compound & symmetry & case & functional & remark & result \\
\hline
hydroxylated (-111)-oriented monoclinic ZrO$_2$ surface with 4.5 × 10¹⁴ bridging OH/cm² & - & band of the symmetric Si-C stretch of CH3 bonded to Si (one mode per cell) at the reacting site after the step O-H* + SiMe3(NMe2) → O-SiMe3* + HNMe2, in-plane cell area of 1.3 nm² & rev-vdW-DF2 & such values missed their lab check in r2SCAN+rVV10; the product may have lower forms & harmonic wavenumber 601 1/cm \\
surface reaction SiH(ads) → H(ads) + Si(ads) on Rh(111) & - & - & harmonic transition-state theory on rev-vdW-DF2 & this method missed its lab check on barriers; the saddle is mainly another motion than the bond's breaking & 200 °C forward rate constant, log10(k/s⁻¹) 7.4; 300 °C forward rate constant, log10(k/s⁻¹) 8.4; 400 °C forward rate constant, log10(k/s⁻¹) 9.1; log10(k$_{rev}$/s⁻¹) at 300 °C, per site at unit coverages 6.8 \\
WZ GaN(0001) between (0001)-oriented titanium plates with no voltage across them & - & 8 cation planes thick, hcp Ti strained to fit the film, single domain, planes counted from the interface that the polarization points away from & r2SCAN+rVV10 & not checked against measurements; an electrode reconstructed; an interface reacted & layer-resolved density of states at E$_F$ for cation layer 1 0.10 per eV per cation; layer-resolved density of states at E$_F$ for cation layer 2 0.0066 per eV per cation; layer-resolved density of states at E$_F$ for cation layer 3 0.00087 per eV per cation; layer-resolved density of states at E$_F$ for cation layer 4 0.00024 per eV per cation; layer-resolved density of states at E$_F$ for cation layer 5 0.00058 per eV per cation; layer-resolved density of states at E$_F$ for cation layer 6 0.0039 per eV per cation \\
gas-phase dissociation nBu → C2H5 + C2H4 & - & parent molecule: butyl radical & PBE0-D3(BJ)//ωB97X-D3(BJ) & not checked against measurements & BDE at 0 K 1.08 eV \\
α-quartz silica & P3$_2$21, trigonal & complex formed by an As atom occupying a Si lattice site and a Ge atom occupying a Si lattice site, charge 0, spin 1/2, about C1 symmetry, nucleus: O with 2 Si at 1.60 Å, 4.22 Å from the atom with the most spin & PBEsol on HSE06 geometries & this charge is never the stable one & ¹⁷O Fermi contact term -7.14 MHz; anisotropic part b of the ¹⁷O hyperfine interaction (A∥ = a$_{iso}$ + 2b) -2.48 MHz; eQV_zz/h at the ¹⁷O nucleus -4.76 MHz; Voronoi spin population of the atom 0.015 electrons \\
amorphous oxide with a metal composition of In:Ga:Zn = 2:3:1 & - & Ga atom (bonded to 4 O; 3.80 Å from the defect) at an O vacancy holding one H (charge -1; as H on metal; the missing O was bonded to 1 In, 2 Ga and 1 Zn; nearest metals Zn at 1.5 Å, Ga at 1.8 Å, Ga at 2.1 Å, Zn at 2.6 Å and In at 3.6 Å) & r²SCAN & not checked against measurements; a learned potential made the glass; metals trap two of the electrons, and in HSE06 such forms are almost never as stable as charge +1; without the cell's charged background, about 0.2 eV higher per unit of positive charge; with the core hole its sign may differ & Ga 1s XPS binding energy shift (initial-state approximation) referenced to the mean of all Ga sites in the defect-free film 0.32 eV; initial-state contribution to the Ga 1s binding energy shift, referenced to the same atom with no defect present 0.24 eV \\
α-Al$_2$O$_3$ with a hydroxylated (1-102) facet carrying terminal OH at 4.1 nm⁻² and bridged OH at 4.1 nm⁻² & - & Hf atom (in Cl3Hf; bonded to 3 Cl, and to 3 O of the surface) of the adsorbed product of the step O-H* + HfCl4 → O-HfCl3* + HCl, surface coverage 0.82 nm⁻² & r2SCAN+rVV10 & the product may have lower forms & Hf-Cl bond length (min) 2.36 angstrom; distance from Hf to its farthest bonded Cl neighbor 2.53 angstrom; shortest Hf–O_surf bond distance 2.06 angstrom; maximum Hf–O bond distance to the substrate 2.16 angstrom; vertical offset Δz from the highest non-H atom of the pre-adsorption surface 0.6 angstrom \\
zinc blende gallium phosphide & F-43m, cubic & Si atom occupying a Ga lattice site, q = +1, n$_{def}$ = 1 × 10²⁰ cm⁻³, no scattering by free carriers & HSE06 (partly with r2SCAN force constants) + T-matrix and Boltzmann transport & the same calculation in r2SCAN missed its lab check on dopants that give free carriers; the defect's scattering is probably a little low & avg. phonon-defect scattering rate (ΔIFC only, f = 0.5 THz) 0.00076 ns⁻¹; avg. phonon-defect scattering rate (ΔIFC only, f = 1 THz) 0.013 ns⁻¹; avg. phonon-defect scattering rate (ΔIFC only, f = 1.5 THz) 0.083 ns⁻¹; avg. phonon-defect scattering rate (ΔIFC only, f = 2 THz) 0.51 ns⁻¹; avg. phonon-defect scattering rate (ΔIFC only, f = 3 THz) 10 ns⁻¹ \\